DFT results

With r2SCAN-D4//ωB97X-D3(BJ), we obtain for the gas-phase dissociative electron attachment e⁻ + APTES → Si(OEt)3⁻ + NH2CH2CH2CH2 (parent molecule: (3-aminopropyl)triethoxysilane) (remark: not checked against measurements) a thermodynamic threshold (T = 0 K) of 2.39 eV. With PBE0-D3(BJ)//ωB97X-D3(BJ), we obtain for the gas-phase ion-pair formation e⁻ + MoO2Cl2(OMe2) → MoO2Cl(OMe2)⁺ + Cl⁻ + e⁻ (remark: not checked against measurements) a thermodynamic threshold (T = 0 K) of 7.15 eV. Calculations on the gas-phase ion-pair formation e⁻ + CClBr3 → CBr3⁺ + Cl⁻ + e⁻ with PBE0-D3(BJ)//ωB97X-D3(BJ) (remark: not checked against measurements) yield a thermodynamic threshold (T = 0 K) of 7.11 eV. With r2SCAN-D4//ωB97X-D3(BJ), we obtain for the gas-phase dissociative ionization e⁻ + Sn(O)Me → SnMe + O⁺ + 2 e⁻ (remark: not checked against measurements) a thermodynamic threshold (T = 0 K) of 17.63 eV. With B2GP-PLYP-D3(BJ)//ωB97X-D3(BJ), we obtain for electron-impact ion-pair formation from gas-phase SF$_3$ giving SF$_2$⁺ and F⁻ (remark: not checked against measurements) a thermodynamic threshold (T = 0 K) of 9.01 eV. With PBE0-D3(BJ)//ωB97X-D3(BJ), we obtain for the gas-phase dissociative electron attachment e⁻ + Fe(acac) → Fe + acac⁻ (acac: acetylacetonato) (remark: not checked against measurements; a ground state's spin is unsure) a thermodynamic threshold (T = 0 K) of 0.84 eV. With PBE0-D3(BJ)//ωB97X-D3(BJ), we obtain for the gas-phase dissociative electron attachment e⁻ + IrCp(CO) → Ir(CO)⁻ + Cp (remark: not checked against measurements; a ground state's spin is unsure) a thermodynamic threshold (T = 0 K) of 2.02 eV. With r2SCAN-D4//ωB97X-D3(BJ), we obtain for the gas-phase dissociative ionization e⁻ + GaBr3(NHMe2) → GaBr3 + HNMe2⁺ + 2 e⁻ (remark: not checked against measurements) a thermodynamic threshold (T = 0 K) of 9.47 eV. Calculations on the gas-phase dissociative electron attachment e⁻ + tBu-amd → CH3C(N)NC(CH3)3⁻ + tBu (parent molecule: the neutral radical of the N,N'-di-tert-butylacetamidinato ligand) with B2GP-PLYP-D3(BJ)//ωB97X-D3(BJ) (remark: not checked against measurements) yield a thermodynamic threshold (T = 0 K) of 0.77 eV. With PBE0-D3(BJ)//ωB97X-D3(BJ), we obtain for the gas-phase electron-impact dissociative ionization GeCl$_3$ + e⁻ → Cl⁺ + GeCl$_2$ + 2e⁻ (remark: not checked against measurements) a thermodynamic threshold (T = 0 K) of 15.00 eV. With r2SCAN-D4//ωB97X-D3(BJ), we obtain for the gas-phase dissociative ionization e⁻ + MoMeF → MoF⁺ + CH3 + 2 e⁻ (remark: not checked against measurements) a thermodynamic threshold (T = 0 K) of 10.57 eV. With r2SCAN-D4//ωB97X-D3(BJ), we obtain for the gas-phase dissociative electron attachment e⁻ + InHMeCl → InMeCl + H⁻ (remark: not checked against measurements) a thermodynamic threshold (T = 0 K) of 2.08 eV. With ωB97M-V//ωB97X-D3(BJ), we obtain for the gas-phase dissociative electron attachment e⁻ + AlMe2(dmp) → AlMe(dmp)⁻ + CH3 (dmp: 3-dimethylaminopropyl) (remark: not checked against measurements) a thermodynamic threshold (T = 0 K) of 3.50 eV. With r2SCAN-D4//ωB97X-D3(BJ), we obtain for the gas-phase electron–WOCl$_4$(AsH$_3$) collision process yielding the WCl$_4$(AsH$_3$)⁺ fragment ion, a neutral O atom and 2 free electrons (remark: not checked against measurements) a thermodynamic threshold (T = 0 K) of 13.64 eV. Calculations on the gas-phase ion-pair formation e⁻ + W(NtBu)(NMe2) → W(NMe2)⁻ + NtBu⁺ (rearranged) + e⁻ with PBE0-D3(BJ)//ωB97X-D3(BJ) (remark: not checked against measurements; a ground state's spin is unsure) yield a thermodynamic threshold (T = 0 K) of 10.86 eV. Calculations on the gas-phase dissociative ionization e⁻ + C2F5 → CF3 + CF2⁺ + 2 e⁻ (parent molecule: pentafluoroethyl radical) with ωB97M-V//ωB97X-D3(BJ) (remark: not checked against measurements) yield a thermodynamic threshold (T = 0 K) of 13.77 eV. With r2SCAN-D4//ωB97X-D3(BJ), we obtain for the gas-phase dissociative electron attachment e⁻ + InH2 → InH⁻ + H (remark: not checked against measurements) a thermodynamic threshold (T = 0 K) of 1.10 eV. Calculations on the reaction Zr(SiCl$_3$)Cl$_3$(g) + e⁻ → ZrCl$_3$(g) + SiCl$_3$⁺(g) + 2e⁻ with B2GP-PLYP-D3(BJ)//ωB97X-D3(BJ) (remark: not checked against measurements) yield a thermodynamic threshold (T = 0 K) of 10.41 eV. Calculations on electron-impact cracking of ScH$_2$(OH) gas to ScH$_2$⁺ + OH + 2e⁻ with B2GP-PLYP-D3(BJ)//ωB97X-D3(BJ) (remark: not checked against measurements; a ground state's spin is unsure) yield a thermodynamic threshold (T = 0 K) of 12.42 eV. Calculations on dissociative electron capture by gaseous SiH$_2$(CO) to give SiH(CO) + H⁻ with PBE0-D3(BJ)//ωB97X-D3(BJ) (remark: not checked against measurements) yield a thermodynamic threshold (T = 0 K) of 2.25 eV. Calculations on the gas-phase dissociative ionization e⁻ + Ta(NtBu)H3 → Ta(NtBu)H2⁺ + H + 2 e⁻ with CCSD(T)//ωB97X-D3(BJ) (remark: not checked against measurements) yield a thermodynamic threshold (T = 0 K) of 10.34 eV. Calculations on the gas-phase reaction e + RuOF4 → RuF4 + O⁺ + 2e with r2SCAN-D4//ωB97X-D3(BJ) (remark: not checked against measurements) yield a thermodynamic threshold (T = 0 K) of 17.48 eV. With ωB97M-V//ωB97X-D3(BJ), we obtain for the gas-phase electron–WHCl$_2$ collision process yielding the WHCl⁺ fragment ion, a neutral Cl atom and 2 free electrons (remark: not checked against measurements) a thermodynamic threshold (T = 0 K) of 12.70 eV. Calculations on the gas-phase dissociative electron attachment e⁻ + SiMe2(SMe) → SiMe(SMe)⁻ + CH3 with r2SCAN-D4//ωB97X-D3(BJ) (remark: not checked against measurements) yield a thermodynamic threshold (T = 0 K) of 1.59 eV.